DFT results

r2SCAN+rVV10 predicts that m-Hf0.5Zr0.5O2 (space group P21/c) with substitutional La at 6.25% of cation sites and H at 3.12% of anion sites (relaxed lattice parameters and positions (zero stress), one Hf15Zr15La2O62H2 SQS, no configurational averaging) (remark: not checked against measurements) has an ε_∞ (mean) of 4.75. rev-vdW-DF2 gives an ordered monolayer of the amine C12H27N (R-NH2 → RNH2*, R = dodecyl) on clean rutile TiO2(110) (packing density 2.61 molecules/nm², 1 per supercell) (remark: this kind of calculation missed its lab check; sensitive to the slab's thickness; such changes were mostly too negative) a WF shift vs. uncoated substrate (flat-band vacuum-level step) of -1.86 eV.